Calculated properties

According to HSE06, monoclinic ordered Sn3PTe0.5Se1.5 (C2/m, No. 12) has a calculated band gap of 0.00 eV.